1. Li1 O6 Sb1 Y2 (space group P2_1/c), (1 0 -1)-oriented surface: r²SCAN surface energy 1.2 J/m2
2. Ag1 In3 Se3 Te2 (space group P1): r²SCAN+rVV10 volume 31 Å³/atom
3. Ga7BN8 (space group Cm): HSE06 volume 11 Å³/atom
4. Be2 Si1 (space group Fm-3m): r²SCAN volume 12 Å³/atom
5. Ga4 W1 (space group Im-3m), (1 1 0)-oriented surface: r²SCAN adsorption energy of whole H2O in r2SCAN -0.45 eV
6. O6 Te1 Tl2 Zr1 (space group R3): r²SCAN net moment 0.0 μB/atom
7. I1 O1 Sc1 (space group C2/m): HSE06 calculated band gap 3.1 eV
8. C9 Na2 Ta8 (space group R-3m), helium interstitial: r²SCAN binding energy of one added He atom -0.86 eV, volume that one added He atom takes up 6.4 Å³, change of the cell's net moment with one He atom added 0.00 μB